DFT results

At the GGA-PBEsol level, a substitutional S impurity at the F site in FrRhF<sub>6</sub> in R-3, #148 (substituted fraction x = 1/18) (remark: doubtful: the cell isn't fully relaxed) shows a substitutional energy of 2.93 eV.
According to HSE, a substitutional Cd impurity at the Al site (next to 6 Pt and 6 W) in WPtAl in I-4m2, #119 (substituted fraction x = 1/8) has a substitutional energy of 2.13 eV.
At the r²SCAN+rVV10 level, a substitutional Co impurity at the Pd site in PdAg<sub>5</sub> in Cmmm, #65 (substituted fraction x = 1/6) (remark: doubtful) shows a substitutional energy of 1.42 eV.
At the r²SCAN level, a substitutional vanadium impurity at the Zr site in barium zirconate in I4/mcm, #140 (substituted fraction x = 1/8) shows a substitutional energy of 3.48 eV.
According to HSE, a substitutional I impurity at the Se site (next to 1 Rh and 2 Sb) in a sheet of RhSbSe<sub>4</sub> (substituted fraction x = 1/24) (remark: doubtful: it includes the strain energy of another functional's geometry) has a substitutional energy of 0.53 eV.
According to r²SCAN, Cu substituting for Ru in Ru2NiB2 in P4/mbm (1 in 16) has a substitutional energy of 0.74 eV.
According to DFT-LDA, a substitutional Nb impurity at the Ta site in AlB2-type tantalum diboride (substituted fraction x = 1/8) (remark: doubtful: it includes the strain energy of another functional's geometry) has a substitutional energy of -0.28 eV.
At the GGA-PBEsol level, Zn substituting for In in La6In2NO in Fm-3m (1 in 8) (remark: doubtful) shows a substitutional energy of 1.23 eV.
According to r²SCAN+SOC, a substitutional In impurity at the Pd site in BaPdGa<sub>6</sub> in P4/mmm, #123 (substituted fraction x = 1/4) has a substitutional energy of 1.48 eV.
According to GGA-PBEsol, a substitutional Co impurity at the Pt site in TaPt<sub>2</sub> in I4/mmm, #139 (substituted fraction x = 1/18) has a substitutional energy of 1.01 eV.
At the WC level, Au substituting for Co in TaCoCuAl in P4mm (1 in 8) (remark: doubtful: it includes the strain energy of another functional's geometry) shows a substitutional energy of 1.06 eV.
According to GGA-PBEsol, a substitutional Ag impurity at the Au site (3-fold site) in Sr<sub>3</sub>Au<sub>4</sub>Al<sub>2</sub> in C2/m, #12 (substituted fraction x = 1/12) has a substitutional energy of 0.95 eV.
At the GGA-PBEsol level, a substitutional Ag impurity at the Mg site in MgZr<sub>3</sub>Ti<sub>2</sub> in P4/mmm, #123 (substituted fraction x = 1/4) shows a substitutional energy of -0.20 eV.
At the GGA-PBEsol level, a substitutional As impurity at the Nb site in ferroelectric lithium niobate (substituted fraction x = 1/8) shows a substitutional energy of 5.68 eV.
According to HSE, a substitutional Cu impurity at the Mg site (next to 9 In and 3 Mg) in Mg<sub>4</sub>In<sub>3</sub> in P6<sub>3</sub>/m, #176 (substituted fraction x = 1/16) (remark: doubtful) has a substitutional energy of 0.44 eV.
According to PET-OMat-S (machine-learned potential), a substitutional I impurity at the Te site in Hg<sub>4</sub>S<sub>2</sub>SeTe in I-42m, #121 (substituted fraction x = 1/4) has a substitutional energy of -0.36 eV.